Q: What does transition-state theory on HSE06-D3(BJ)//r2SCAN+rVV10 give for the reaction O-B(OMe)2* + H2O → O-B(OH)(OMe)* + MeOH (co-reactant's ligand exchange; following O-H* + B(OMe)3 → O-B(OMe)2* + MeOH; the grafted B is bonded to one O of the surface) on α-cristobalite SiO2(101) surface with 4.9 single silanol groups/nm² (simulation cell of area 1.63 nm²) (remark: r2SCAN+rVV10 missed its lab check on barriers; a higher saddle may lie on the way; the products lie above the transition state)?
A: The lg(r/s⁻¹) per vacant site for reaction from the gas phase at 100 °C and 1 Torr is -0.5, the lg(r/s⁻¹) per vacant site for reaction from the gas phase at 200 °C and 1 Torr is -0.3, the lg(r/s⁻¹) per vacant site for reaction from the gas phase at 300 °C and 1 Torr is -0.1, the lg(r/s⁻¹) per vacant site for reaction from the gas phase at 400 °C and 1 Torr is 0.0, the log10 of the rate constant (s⁻¹) for reaction from the adsorbed state at 100 °C is 1.3 and the log10 of the rate constant (s⁻¹) for reaction from the adsorbed state at 200 °C is 3.4.